Calculated properties

## Rb4Al3GaSi2Ge2 in Imm2
PBEsol results
remark: doubtful: the gap is so narrow that the bands may be inverted
average electron effective mass: 0.22 m_e

## tetragonal ordered Ga$_{0.2}$Al$_{0.8}$Sb in I$\bar{4}$m2, no. 119
PBEsol results
hole conductivity effective mass (directional harmonic mean): 0.146 m_e
G$_{VRH}$: 29.46 GPa
Young's modulus E in the Hill approximation: 74.66 GPa
elastic constant C$_{11}$: 98.13 GPa
elastic constant C$_{12}$: 22.47 GPa

## tetragonal MgZn$_4$Te$_4$Se in I$\bar{4}$, no. 82
LDA results
hole conductivity effective mass (directional harmonic mean): 0.227 m_e

## tetragonal calcium thioaluminate in I422, no. 97
MACE-MPA-0+D3(BJ) (machine-learned potential) results
G$_{VRH}$: 27.40 GPa
Young's modulus E in the Hill approximation: 68.71 GPa
elastic constant C$_{11}$: 64.13 GPa
elastic constant C$_{12}$: 36.83 GPa
elastic constant C$_{13}$: 22.97 GPa
elastic constant C$_{33}$: 137.2 GPa

## TiNbS3Se in Cm
HSE06 results
density of electronic states g(E) within roughly 0.2 eV on either side of the Fermi level: 0.326 states/eV per atom

## hexagonal ScGa$_2$ in P6/mmm, no. 191
HSE03 results
remark: without LO-TO splitting
ω$_{max}$(Γ): 233 cm^-1

## Ga5PAsSb3 in R3m, +1.6% biaxial strain in the (10-10) plane, other dimensions held
PBEsol results
lowest ω$_{opt}$(Γ) (< 0 if imaginary): 35.02 cm^-1

## Sr3BiBr3 in Pm-3m
PBEsol results
calculated energy band gap: 1.4 eV

## Cs5CuO2Te in P4/mmm, at 1.5 GPa
PBEsol results
remark: doubtful
static dielectric constant ε$_0$: 11

## TiNiGa in P-62m, +1% biaxial strain in the (10-10) plane
PBEsol results
density of electronic states g(E) within roughly 0.2 eV on either side of the Fermi level: 0.653 states/eV per atom
elastic strain energy: 2.326 meV/atom
avg. in-plane stress (+ = tension): 2.596 GPa

## monoclinic K$_3$RbGe$_2$As$_4$ in Cm, no. 8, uniaxial strain ε = +2% along [100]
DD-r2SCANH results
calculated smallest direct gap: 2.171 eV

## tetragonal Ti$_6$Fe$_4$ZnIn in I4/mmm, no. 139
r2SCAN+rVV10 results
density of electronic states g(E) within roughly 0.4 eV on either side of the Fermi level: 0.583 states/eV per atom
enthalpy of mixing ΔH$_{mix}$ from the P4/mmm end members Ti$_3$Fe$_2$Zn and Ti$_3$Fe$_2$In: 18.49 meV/atom